r2SCAN+rVV10 predicts that BeZn3S4 (space group No. 215) has a magnetization M of 0.0 μB/atom.
r2SCAN+rVV10 predicts that the AlAsO4(100) surface (space group No. 82) has a CBM depth below vacuum (semi-local functional) of 5.21 eV and an ionisation potential from a semi-local functional of 10.53 eV.
a search for surface states (r2SCAN+rVV10) predicts that SiTe (space group Cmc21) has a theoretical band gap narrowing due to unoccupied surface states of 0.00 eV, a theoretical extension of filled surface states into the gap from the valence band edge of 0.00 eV and a theoretical energy range of the band gap covered by surface states of 0.00 eV.
RPBE gives the Re4As6Se3(01-12) surface (space group No. 160) a RPBE-calculated adsorption energy E_ads for CO of -1.39 eV.
hybrid DFT (HSE06) gives wurtzite BP (space group No. 186) a formation energy from the elements of -0.5 eV per atom. When BP (cubic, F-43m) is measured, the formation enthalpy is -115.5 kJ/mol (298 K).
derived from HSE06, and from the study of self-trapping (r2SCAN+rVV10, with the carrier's self-interaction removed), with any spin-orbit correction gives aragonite CaCO3 (space group No. 62) a theoretical Eg (incl. any SOC shift) − STH level depth of 4.21 eV.
the study of a defect in HSE06 (with r2SCAN's lattice and size correction) predicts that Zr on Zn's site in ZnMoO4 (space group P2/c) has a distance of the deepest charge transition level from the closer band edge, calculated with HSE06 of 0.71 eV.
DFT (r2SCAN) predicts that MnCo5Ga6 (space group Immm) has a magnetization M of 0.0 μB/atom.
hybrid DFT (HSE06) gives K2TeCl4 (space group No. 139) a theoretical direct band gap of 3.10 eV and a theoretical fundamental gap including spin–orbit effects of 2.97 eV.
r2SCAN+rVV10 predicts that Ge3TeSe2 (space group No. 36) has a density of 5.47 g cm⁻³, an energy relative to competing phases of 7 meV/atom and an E_coh of 3.53 eV per atom.
DFT (r2SCAN) predicts that Ca2Ge7O16 (space group No. 117) (remark: without LO-TO splitting) has a highest phonon wavenumber at q = 0 (without LO–TO splitting) of 871 1/cm.
r2SCAN+rVV10 gives ScAl3N4 (space group Pm) a formation energy from the elements of -1.7 eV per atom.